Compound, Symmetry, Theory, Result
orthorhombic Ti3CrAl2, #65, r2SCAN, principal component of the electric field gradient at the chromium site 1.28 ×10²¹ V/m²; asymmetry parameter η of the Cr EFG tensor 0.57; Cr quadrupolar coupling constant CQ (absolute value) 4.63 MHz; highest ν_NQR(Cr) 2.44 MHz
orthorhombic NaGdTiO4, #57, r2SCAN, principal component of the electric field gradient at the sodium site -0.47 ×10²¹ V/m²; asymmetry parameter η of the Na EFG tensor 0.19; Na quadrupolar coupling constant CQ (absolute value) 1.18 MHz; highest ν_NQR(Na) 0.596 MHz; principal component of the electric field gradient at the gadolinium site -18.1 ×10²¹ V/m²; asymmetry parameter η of the Gd EFG tensor 0.65
Mg2Rh3Te, P-3m1, r2SCAN, principal component of the electric field gradient at the magnesium site 0.03 ×10²¹ V/m²; principal component of the electric field gradient at the tellurium site -1.32 ×10²¹ V/m²; asymmetry parameter η of the Te EFG tensor 0.00
Ba2Ru2Ga5, P4/mmm, r2SCAN, principal component of the electric field gradient at the ruthenium site 2.19 ×10²¹ V/m²; asymmetry parameter η of the Ru EFG tensor 0.00; Ru quadrupolar coupling constant CQ (absolute value) 24.3 MHz; highest ν_NQR(Ru) 7.30 MHz